1. clean m-HfO2(-111), C atom (bonded to 3 H and N; C-N 1.45 Å; one of 7 alike) of intact adsorbed Zr(NMe2)4, coverage 0.76 per nm²: PBEsol ΔSCF on r2SCAN+rVV10 geometries (remark: not checked against measurements) ΔEB(C 1s) referenced to the mean of 8 C atoms bonded to 3 H and N in gas-phase TDMAZ -0.27 eV
2. hydroxylated α-cristobalite SiO2(101) (single silanols, 4.9 OH/nm²), C atom (in C4H10InO3; bonded to 2 H, O and C) of the adsorbed product of the step O-InEt2* + O3 → O-InEt(OOOEt)* (earlier: InEt3 binds at O-H and loses Et as C2H6), coverage 0.61 per nm²: PBEsol ΔSCF on r2SCAN+rVV10 geometries (remark: not checked against measurements; the product may have lower forms) core-level C 1s binding-energy shift (relative to C bonded to 3 H and C in gaseous InEt3) 1.54 eV
3. bare α-Al2O3(0001), C atom (in C11H10Co2O5; bonded to 2 C and 2 Co) of the adsorbed product of the step CCTBA → CO* + C11H10Co2O5* (CCTBA dissociates at its Co-C bond), coverage 0.73 per nm²: PBEsol ΔSCF on r2SCAN+rVV10 geometries (remark: not checked against measurements; the product may have lower forms) core-level C 1s binding-energy shift (relative to C bonded to 2 C and 2 Co in gaseous CCTBA) -0.69 eV
4. hydroxylated monoclinic ZrO2(-111), with 4.5 bridging OH per nm², C atom (bonded to H, C and N; 2.9 Å above the adsorbate-free surface's top heavy atom) of intact adsorbed imidazole, coverage 0.75 per nm²: PBEsol ΔSCF on r2SCAN+rVV10 geometries (remark: not checked against measurements) core-level C 1s binding-energy shift (relative to C bonded to H, C and N in gaseous imidazole, 1.37 and 1.37 Å from its heavy neighbours) -0.27 eV